Crystal, Symmetry, Method, Result
tetragonal Li2Mn4Se5, I-4, r²SCAN+rVV10, maximum altermagnetic splitting ΔE_max 0.18 eV; average altermagnetic spin splitting 0.042 eV; energy gain of the most stable altermagnetic configuration over the lowest non-altermagnetic one 0.7 meV per magnetic atom
tetragonal Tl2WCl6, P4/mnc, r²SCAN+U+rVV10, maximum altermagnetic splitting ΔE_max 0.01 eV; energy gain of the most stable altermagnetic configuration over the lowest non-altermagnetic one 1.8 meV per magnetic atom
orthorhombic MnSeO3, Pnma, r²SCAN, maximum altermagnetic splitting ΔE_max 0.04 eV; average altermagnetic spin splitting 0.009 eV; energy gain of the most stable altermagnetic configuration over the lowest non-altermagnetic one 4.5 meV per magnetic atom
Mn4Te3S, Cmcm, r²SCAN+rVV10, maximum altermagnetic splitting ΔE_max 0.33 eV; average altermagnetic spin splitting 0.071 eV; energy gain of the most stable altermagnetic configuration over the lowest non-altermagnetic one 18.2 meV per magnetic atom
monoclinic CrTcF8, C2/c, r²SCAN, maximum altermagnetic splitting ΔE_max 0.16 eV; average altermagnetic spin splitting 0.028 eV; energy gain of the most stable altermagnetic configuration over the lowest non-altermagnetic one 4.4 meV per magnetic atom
monoclinic CaFeVO5, C2/c, r²SCAN+U, maximum altermagnetic splitting ΔE_max 0.16 eV; average altermagnetic spin splitting 0.027 eV; energy gain of the most stable altermagnetic configuration over the lowest non-altermagnetic one 0.9 meV per magnetic atom
orthorhombic FeOF, Pmn2_1, r²SCAN+U, maximum altermagnetic splitting ΔE_max 0.61 eV; average altermagnetic spin splitting 0.067 eV; energy gain of the most stable altermagnetic configuration over the lowest non-altermagnetic one 18.1 meV per magnetic atom
Mn2SeS, P-6m2, r²SCAN, maximum altermagnetic splitting ΔE_max 1.06 eV; average altermagnetic spin splitting 0.202 eV; energy gain of the most stable altermagnetic configuration over the lowest non-altermagnetic one 55.8 meV per magnetic atom
MnBrCl, P21212, r²SCAN+U+rVV10, maximum altermagnetic splitting ΔE_max 0.35 eV; average altermagnetic spin splitting 0.065 eV; energy gain of the most stable altermagnetic configuration over the lowest non-altermagnetic one 7.2 meV per magnetic atom
hexagonal K6MnTe4, P6_3mc, r²SCAN+rVV10, maximum altermagnetic splitting ΔE_max 0.04 eV; energy gain of the most stable altermagnetic configuration over the lowest non-altermagnetic one 0.0 meV per magnetic atom
orthorhombic Fe2GeS4, Pmn2_1, r²SCAN, maximum altermagnetic splitting ΔE_max 0.05 eV; average altermagnetic spin splitting 0.012 eV; energy gain of the most stable altermagnetic configuration over the lowest non-altermagnetic one 4.2 meV per magnetic atom
monoclinic LiMoF4, P2_1/c, r²SCAN+U, maximum altermagnetic splitting ΔE_max 0.07 eV; average altermagnetic spin splitting 0.017 eV; energy gain of the most stable altermagnetic configuration over the lowest non-altermagnetic one 0.1 meV per magnetic atom
orthorhombic MgMnTe2, Pna2_1, r²SCAN+rVV10, maximum altermagnetic splitting ΔE_max 0.07 eV; average altermagnetic spin splitting 0.007 eV; energy gain of the most stable altermagnetic configuration over the lowest non-altermagnetic one 12.1 meV per magnetic atom
LaCrO3, Pnma, r²SCAN, maximum altermagnetic splitting ΔE_max 0.10 eV; average altermagnetic spin splitting 0.013 eV; energy gain of the most stable altermagnetic configuration over the lowest non-altermagnetic one 11.2 meV per magnetic atom
tetragonal RbRu2O5F, I4_1md, r²SCAN, maximum altermagnetic splitting ΔE_max 0.29 eV; average altermagnetic spin splitting 0.060 eV; energy gain of the most stable altermagnetic configuration over the lowest non-altermagnetic one 116.0 meV per magnetic atom
tetragonal Na2Mn2SbAs, P4mm, r²SCAN, maximum altermagnetic splitting ΔE_max 0.47 eV; average altermagnetic spin splitting 0.101 eV; energy gain of the most stable altermagnetic configuration over the lowest non-altermagnetic one 1.2 meV per magnetic atom